Computed values

compound; system; method; remark; result
amorphous Ga₂O₃ (a-Ga₂O₃); "O atom (of a hydroxyl; neighbours Ga at 1.84 Å (which has 4 O), Ga at 1.94 Å (3 O); H at 1.044 Å; 1.04 Å from the defect) at interstitial H (charge -1; as a hydroxyl; nearest metals Ga at 2.5 Å, Ga at 2.6 Å, Ga at 2.6 Å, Ga at 2.7 Å and Ga at 3.0 Å)"; HSE06 ΔSCF on r2SCAN geometries; "a learned potential made the glass; metals trap two of the electrons, and in HSE06 such forms are almost never as stable as charge +1; without the cell's charged background, about 0.2 eV higher per unit of positive charge"; O 1s core-level binding energy shift relative to the O average in the defect-free film 0.31 eV
freestanding (011)-oriented ZrO₂ thin film 8 cation layers thick, cut from the ferroelectric orthorhombic Pca2_1 phase; polar axis c, at -3% biaxial strain, bare, faces named by its polarization as cut; r2SCAN on r2SCAN+rVV10 geometries; "not checked against measurements; the film left that phase as it relaxed, and what it became depends on the search"; "surface excess energy per unit area, averaged over both sides and referenced to the equally strained crystal 1.191 J/m2; E − E_bulk(monoclinic P21/c, unstrained) 463.5 meV per cation; vacuum level of the positively polarized surface relative to the negatively polarized surface 0.02 eV"
gaseous CuH(vtms); name: hydrido(vinyltrimethylsilane)copper; PBE0-D3(BJ)//ωB97X-D3(BJ); not checked against measurements; "adiabatic ionisation potential (AIP) for forming the rearranged cation 7.27 eV; electron affinity E(optimized neutral) − E(optimized anion) 0.50 eV; VDE (anion) 0.80 eV"
niccolite (nickel monoarsenide); -; DFT (r2SCAN); "not checked against measurements; the lattice has imaginary phonons at 295 K in one or more functionals"; "total EPC strength λ 0.486; transport electron-phonon coupling constant λ_tr along a 0.595; λ_tr along the c axis 0.679; logarithmic mean phonon energy, ω_log 12.9 meV"
bare Ru(0001); "surface Ru atom (bonded to 9 Ru, and to C of the adsorbate; level with the adsorbate-free surface's top heavy atom; one of 4 alike) beside reacted Cr(CO)6 (split into C4CrO4 (on Ru) and 2 × CO (on Ru)), coverage 0.99 per nm²"; r2SCAN+rVV10; other products may be lower; "minimum Ru–Ru bond length 2.56 Å; longest Ru-Ru bond distance 2.82 Å; Ru–C bond length to the adsorbate 2.18 Å"
the gas-phase dissociation MoO2Cl2⁻ → MoOCl2⁻ + O; -; ωB97M-V//ωB97X-D3(BJ); "not checked against measurements; unsure, as CCSD(T) disagrees"; D(0 K) 6.33 eV
amorphous SiO₂ surface model (OH coverage = 4.1 nm⁻²); "band of the bend of OH bonded to Si (the highest in wavenumber of 3 such; one mode per cell) at the reacting site before the step O-H* + SiMe3Cl → O-SiMe3* + HCl, 1.5 nm² cell"; DFT (PBEsol); "such values missed their lab check in r2SCAN+rVV10; one small patch, and a learned potential made the glass"; harm. freq. 1120 1/cm
substitutional nitrogen impurity (N_O) in amorphous In-Ga-Zn-O of composition In:Ga:Zn = 2:1:2; at an O site originally bonded to Ga at 1.80 Å, Zn at 1.96 Å, In at 2.10 Å; HISS; "a learned potential made the glass; not checked against measurements, and a related check on crystals missed; a single hole may be bound too weakly; one site in one model"; correlation energy U 1.09 eV
TiO₂(101) (anatase, clean surface); ordered monolayer of the sulfonic acid C8H18O3S (R-SO3H → RSO3* + H*, R = octyl, H* on a surface anion), 5.17 molecules per nm², 2 per cell; rev-vdW-DF2; -; "n(gauche) for the tail bonds 0 per cell; average number of molecule–surface bonds 1 per molecule; mean d(O_mol–Ti_surf) 1.97 Å"
Ti substituting for Si at the coincidence interface of C54 TiSi2(001) with Ru(0001); one antisite atom per 0.79 nm², matched at 1:3 surface cells, rotated by 29.9°, Ru strained by 2% and 1.4%, with a the shortest axis and c the longest; DFT (r2SCAN); "not checked against measurements; an idealized interface, with no sites tried inside the Ru; the conductor would break within itself first"; free-surface segregation energy from a substitutional site in bulk TiSi2 (negative if bound) (antisite atom on the Ru fracture surface) -0.94 eV
Si3Ge (P-4m2) with Te on 6.25% of the Ge sites (7.5×10²⁰ cm⁻³); ordered alloy, periodic array of neutral dopants, at the undoped r2SCAN lattice, no spin-orbit coupling; LAK on r2SCAN geometries; the same calculation in HSE06 missed its lab check; "optical effective mass of the undoped host in the rigid-band approximation at the same electron concentration 0.473 m0; unscreened Drude plasma frequency of the pure host with equivalent rigid-band electron doping 2.10 eV"
bare NiSi(010), in the setting Pnma, whose b is the shortest axis; "surface Ni atom (bonded to 4 Si, and to Cl of the adsorbate; 0.2 Å above the adsorbate-free surface's top heavy atom; one of 2 alike) beside intact adsorbed SiCl4, coverage 0.89 per nm²"; RPBE ΔSCF on r2SCAN+rVV10 geometries; "its lab check passed, but had no case like this; the thin slab distorts; the surface is metastable, as it has a lower form; at best metastable, as a reacted form is lower"; Ni 2p3/2 CLS relative to the substrate component -0.85 eV
amorphous Si₃N₄ surface with 4.3 NH₂ nm⁻² and 4.3 NH nm⁻²; butanoic acid adsorbed, 1.16 nm² cell; r2SCAN+rVV10; "one patch of a glass that a learned potential made; the slab has a lower form"; "minimum H(molecule)–N(surface) distance 1.56 Å; minimum O(molecule)–H(surface) distance 1.89 Å; largest relative O–H bond length change (elongation) in the adsorbed molecule 8 %; net Bader charge on the adsorbed molecule -0.11 e"
second transition state in the aqueous cleavage of the Si-O bond of Si(NHSiH3)2(OH)-OSiH3 (a cluster model of silicon oxynitride) by HF2⁻; "3 further explicit waters, etchant at 1 mol/L, associative path; at this point: Si-O breaks and H transfer"; ωB97M-V/SMD//B3LYP-D4; -; "Wiberg bond index of the Si–O bond to the leaving group 0.39; IAO charge on the central Si atom 1.81 e; IAO charge on the leaving O -0.92 e"
gas-phase reaction Si(CH3)3(OCH3) + Si(OCH3)(OSiH3)3 → Si(CH3)3(OSi(OSiH3)3) + CH3OCH3; "second reactant: a molecular model of a methoxy group; surface modeled: silica"; transition-state theory with Eckart tunneling on PBE0-D3(BJ)//ωB97X-D3(BJ); not checked against measurements; "base-10 logarithm of the limiting high-pressure rate constant k_∞ in cm³ molecule⁻¹ s⁻¹ at 100 °C -60.2; base-10 logarithm of the limiting high-pressure rate constant k_∞ in cm³ molecule⁻¹ s⁻¹ at 200 °C -51.2; base-10 logarithm of the limiting high-pressure rate constant k_∞ in cm³ molecule⁻¹ s⁻¹ at 300 °C -45.3; base-10 logarithm of the limiting high-pressure rate constant k_∞ in cm³ molecule⁻¹ s⁻¹ at 400 °C -41.1"
amorphous InGaZnO₄ (a-InGaZnO₄); "Zn atom (with a share of the trapped electrons; neighbours O at 2.01, 2.02, 2.20 and 2.35 Å; nearest metal Zn at 2.38 Å; 4.31 Å from the defect) at interstitial H (charge -1; as a hydroxyl; nearest metals Zn at 2.5 Å, Ga at 2.7 Å, Zn at 2.7 Å, In at 2.8 Å and Zn at 2.8 Å)"; r2SCAN ΔSCF; "not checked against measurements; a learned potential made the glass; metals trap two of the electrons, and in HSE06 such forms are almost never as stable as charge +1; includes a lasting rearrangement of the glass; without the cell's charged background, about 0.2 eV higher per unit of positive charge"; Zn 2p core-level binding energy shift relative to the Zn average in the defect-free film 0.04 eV